Calculated properties

| formula | symmetry | case | functional | remark | result |
|---|---|---|---|---|---|
| Zr6CN3 | R3 | (2-1-13) face | DFT (r2SCAN) | - | γ_surf 1.9 J/m2 |
| BiInO4 | P-421m | (100) surface | DFT (r2SCAN) | - | γ_surf 1.3 J/m2 |
| Th2O2S | P-3m1 | - | DFT (r2SCAN) | - | cell volume per atom 18 A^3/atom |
| MgInSbTe | Pmn21 | - | DFT (r2SCAN) | - | total magnetic moment per atom 0.0 μB per atom |
| Ca3Al3NbSi2O14 | P321 | (21-31) surface | DFT (r2SCAN) | - | γ_surf 1.4 J/m2 |
| Ba4Al6O12(O2) | I-42m | - | hybrid DFT (HSE06) | - | computed band-gap energy 4.0 eV |
| Gd2W4O15 | P21/c | - | DFT (r2SCAN) | - | cell volume per atom 16 A^3/atom |
| Na4NiGe4O6 | F-43m | - | DFT (r2SCAN) | - | cell volume per atom 16 A^3/atom |
| BiCuS | P1 | - | DFT (r2SCAN) | +0.00 eV and +0.03 eV on other faces | E_ads(H) from r2SCAN 0.29 eV |
| Pt10Au3Zn3 | C2/m | - | DFT (r2SCAN) | - | cell volume per atom 15 A^3/atom |
| Rb3Ta3W13S32 | P-6 | - | DFT (r2SCAN) | - | electronic contribution to the dielectric constant from r2SCAN 7.56 |
| manganese aluminum (MnAl) | Pmma | (001) face | DFT (r2SCAN) | - | γ_surf 1.6 J/m2 |
| Fe23B6 | Cmmm | - | DFT (r2SCAN) | - | modulus of elasticity in shear 98 GPa; modulus of elasticity 251 GPa |
| Ti7V2Sn2C7N | P3m1 | - | DFT (r2SCAN) | - | cell volume per atom 12 A^3/atom |
| germanium(IV) selenide (GeSe2) | Fdd2 | As dopant on a Se site | r²SCAN+rVV10, against HSE06's band edges | - | trap depth of the deepest defect level, relative to the nearest band edge 0.96 eV; donor level below the CBM 1.52 eV; dopant acceptor level above the VBM 1.65 eV |
| CaYNi4 | R-3m | - | DFT (r2SCAN) | - | density 6.68 g cm⁻³; decomposition energy (negative if stable) 27 meV per atom; cohesive energy 4.38 eV/atom; density of states at the Fermi level 0.97 per eV per atom |
| SmTaON2 | P212121 | - | DFT (r2SCAN) | - | ΔEf -2.2 eV/atom |
| boron monoselenide (BSe) | C2/m | - | hybrid DFT (HSE06) | - | computed minimum vertical gap between the valence and conduction bands 3.58 eV; computed Eg^SOC 3.34 eV; density 3.85 g cm⁻³; decomposition energy (negative if stable) -49 meV per atom |
| (VO)2(SO4)2·H2O | P-1 | (001) surface | r²SCAN+U+rVV10 | - | IP 6.9 eV |
| MgGaS2Cl | P-3m1 | without spin polarization | r²SCAN+rVV10 | - | ΔEf -1.4 eV/atom |
| HfTiNbSnB5 | Cmcm | - | DFT (r2SCAN) | - | computed band-gap energy 0.0 eV |
| Nb3SeS3 | P63/m | - | r²SCAN+rVV10 | - | decomposition energy (negative if stable) 42 meV per atom; density of states at the Fermi level 0.43 per eV per atom |
| Ni3Ga2Al | Cmmm | - | DFT (r2SCAN) | - | density 8.00 g cm⁻³; decomposition energy (negative if stable) 25 meV per atom; cohesive energy 4.34 eV/atom; density of states at the Fermi level 0.39 per eV per atom |
| RbSnBr2Cl | Pnma | - | hybrid DFT (HSE06) | - | total magnetic moment per atom 0.0 μB per atom |